Crystal, Space group, Case, Functional, Remark, Result, experimental value
ordered Hg0.5Zn0.5S, "P3m1, trigonal", -, PBEsol, -, hole mass (harmonic mean over directions) 0.173 m_e; shear modulus (Hill average) 22.32 GPa; Young's modulus (Hill average) 60.21 GPa; elastic constant C11 91.11 GPa; elastic constant C12 50.82 GPa, -
calcium bismuth tantalum oxide (Ca2BiTaO6), "I4/m, tetragonal", -, LDA, -, hole mass (harmonic mean over directions) 0.486 m_e, -
copper indium gallium oxide (Cu2InGaO4), "C2/m, monoclinic", +1% [001] uniaxial strain, LDA, doubtful, hole mass (harmonic mean over directions) 2.382 m_e, -
zinc-blende gallium(III) arsenide, -, +1.5% shear deformation between [110] and [001], PBE+D3, doubtful: the gap is so narrow that the bands may be inverted, hole mass (harmonic mean over directions) 0.049 m_e, unstrained GaAs (F-43m): hole mass = 0.5 m_e (averaged)
BiSbSeTe2, -, sheet, PBE, -, hole mass (harmonic mean over directions) 0.324 m_e, -
zinc-blende SiGe, F-43m, -, GLLB-SC, -, hole mass (harmonic mean over directions) 0.152 m_e, -
potassium tantalum niobium oxide (K2TaNbO6), "P4mm, tetragonal", -1.5% [100] uniaxial strain, optB88-vdW, -, hole mass (harmonic mean over directions) 1.504 m_e, -
Bi2Sb2S3Te3, "R3m, rhombohedral", +3% isotropic strain within the (001) plane, PBE+D3(BJ), doubtful, hole mass (harmonic mean over directions) 0.198 m_e, -